Calculated properties

gaseous Pt(MeCp)Me2(NH2), name: amidodimethyl(methylcyclopentadienyl)platinum
functional: G0W0@ωB97X-D3(BJ)//ωB97X-D3(BJ)
remark: not checked against measurements
binding energy of occupied level 25 (counted from the highest, with levels of like energy grouped): 27.4 eV

gaseous Co(acac)3, name: tris(acetylacetonato)cobalt
functional: G0W0@ωB97X-D3(BJ)//ωB97X-D3(BJ)
remark: not checked against measurements
binding energy of occupied level 25 (counted from the highest, with levels of like energy grouped): 19.0 eV
binding energy of occupied level 26 (counted from the highest, with levels of like energy grouped): 22.3 eV
binding energy of occupied level 27 (counted from the highest, with levels of like energy grouped): 23.6 eV
binding energy of occupied level 28 (counted from the highest, with levels of like energy grouped): 24.3 eV
binding energy of occupied level 29 (counted from the highest, with levels of like energy grouped): 31.0 eV
binding energy of occupied level 30 (counted from the highest, with levels of like energy grouped): 31.6 eV

gaseous Co(iPr-amd)2, name: bis(N,N'-diisopropylacetamidinato)cobalt
functional: G0W0@ωB97X-D3(BJ)//ωB97X-D3(BJ)
remark: not checked against measurements
binding energy of occupied level 25 (counted from the highest, with levels of like energy grouped): 13.1 eV
binding energy of occupied level 26 (counted from the highest, with levels of like energy grouped): 13.2 eV
binding energy of occupied level 27 (counted from the highest, with levels of like energy grouped): 13.4 eV
binding energy of occupied level 28 (counted from the highest, with levels of like energy grouped): 13.4 eV
binding energy of occupied level 29 (counted from the highest, with levels of like energy grouped): 13.8 eV
binding energy of occupied level 30 (counted from the highest, with levels of like energy grouped): 14.0 eV